DFT results

| compound | symmetry | case | method | remark | result |
|---|---|---|---|---|---|
| Zr2AuB2 | Cmmm | Hf substituting for Zr, 1 in 12 | PET-MAD-S 1.6 (machine-learned potential) | - | substitution energy 0.06 eV |
| CaAuBiSe3 | P21/m | (010) surface, 8.1 Å film | DFT-PBEsol | - | electron affinity 3.88 eV |
| YNi4Sn6(001) surface | I-42m | d_slab = 4.6 Å | hybrid DFT (HSE06) | - | calculated band gap 0.00 eV |
| Na2LaYSe4 | P2/m | neutral La interstitial, 32-atom cell, from the pure elements | MACE-MPA-0 (machine-learned potential) | - | defect formation energy -0.07 eV |
| ordered InGa0.5Al0.5Se3(001) surface | C2/c | d_slab = 7.9 Å | DFT (r2SCAN) | - | calculated band gap 1.74 eV |
| Ni3ZnO7 | R-3 | N substituting for O (next to 3 Ni), 1 in 28 | hybrid DFT (HSE06) | - | calculated widest gap near the Fermi level 1.958 eV; calculated gap between filled and empty levels 1.958 eV; net spin moment of the cell 1 μB; largest spin moment on one atom 0.653 μB |
| BaMgIn2Ga2 | P-3m1 | - | hybrid DFT (HSE06) | doubtful: it includes the strain energy of another functional's geometry | energy of mixing from BaMgGa4 and BaMgIn4 in the P6/mmm structure 21.14 meV/atom |
| Sr2MgH6 | P-3m1 | - | DFT (LDA) | - | energy of formation -0.61 eV per atom |
| CdSnGe2O6(010) surface | C2/c | d_slab = 10.0 Å | DFT (r2SCAN) | - | ionization potential 5.52 eV |
| ordered PtS0.5Te1.5 | - | neutral Pt vacancy (next to 1 S and 5 Te) in a sheet, 36-atom supercell | hybrid DFT (HSE06) | doubtful: the cell, or its vacuum, may be too small for this result | calculated widest gap near the Fermi level 1.268 eV; calculated gap between filled and empty levels 1.268 eV |
| RuSnPb | Ima2 | - | LDA+SOC | - | volume 19.8 Å³ per atom |
| MnPdP(100) surface | P4/nmm | d_slab = 5.4 Å | hybrid DFT (HSE06) | - | calculated band gap 0.00 eV |
| Y3Co(001) surface | Pnma | d_slab = 12.3 Å | DFT (r2SCAN) | - | surface energy 1.19 J/m² |
| Sc2PAs | R-3m | (11-20) surface, 5.6 Å film | r2SCAN+D3(BJ)+SOC | - | density of states within about 0.2 eV of the Fermi level 0.357 states/eV per atom |
| FePtCu | Imm2 | - | DFT (r2SCAN) | - | net moment 1.18 μB per atom |
| Pd8Au | I4/mmm | - | hybrid DFT (HSE06) | - | density of states within about 0.4 eV of the Fermi level 1.225 states/eV per atom |
| Mg2IrZn2(001) surface | C2/c | d_slab = 13.2 Å | rMS-RPBEl | - | work function 3.58 eV |
| CrCo2 | Cmcm | (001) surface, 5.9 Å film | DFT-PBEsol | doubtful | surface energy 3.11 J/m² |
| Ir5Pt(100) surface | Cmmm | d_slab = 3.8 Å | DFT (r2SCAN) | - | work function 5.84 eV |
| Fe3Co5 | P3m1 | - | hybrid DFT (HSE06) | - | calculated band gap 0.00 eV |
| SrInBi2 | P4/mmm | neutral In self-interstitial, 32-atom supercell | DFT (r2SCAN) | - | largest shift of a host atom 1.345 Å |
| BaRh4SO7 | R-3m | dopants far apart | hybrid DFT (HSE06) | doubtful: it includes the strain energy of another functional's geometry | interaction energy of the pair (negative for attraction) -0.055 eV |
| IrRu3Pt2Ni2Si8 | Cm | - | PET-OMat-S (machine-learned potential) | - | highest zone-centre vibration of the computed cell 418.1 cm⁻¹; energy of mixing from Ir2PtNiSi4 and Ru2PtNiSi4 in the Amm2 structure -4.205 meV/atom |
| TiPt2S5Se | P3m1 | substitutional I impurity at the Se site, 1 out of 4 | r2SCAN+rVV10 | - | calculated widest gap near the Fermi level 0.298 eV; calculated gap between filled and empty levels 0.000 eV |
| SrNi2Si2 | I4/mmm | - | DFT-PBEsol | - | volume 16.1 Å³ per atom |
| HfTaAu | P4/nmm | - | mBEEF | - | density of states within about 0.2 eV of the Fermi level 0.793 states/eV per atom |
| InAl2AsSb2(100) surface | Imm2 | d_slab = 10.8 Å | hybrid DFT (HSE06) | - | calculated band gap 1.35 eV |
| InSnVBr6 | P312 | - | DFT (r2SCAN) | - | lattice constant a 7.112 Å; lattice constant c 6.950 Å |
| Sc4Sb2AsTe | P2/m | substitutional W impurity at the Sc site (next to 2 As, 3 Sb and 1 Te), 1 out of 16 | DFT (LDA) | doubtful: it includes the strain energy of another functional's geometry | substitution energy 4.53 eV |
| Lu2BiO2 | - | (101) film, ~7 Å thick, indexed on the ordered crystal's axes | N12 | doubtful | work function 2.55 eV |
| Zr4NbAu3 | P4/mmm | substitutional In impurity at the Au site (8-fold site), 1 out of 12 | hybrid DFT (HSE06) | - | substitution energy 0.30 eV |
| HfTi5C3 | C2/m | neutral Hf vacancy, 36-atom cell | DFT (r2SCAN) | - | density of states within about 0.4 eV of the Fermi level 0.676 states/eV per atom |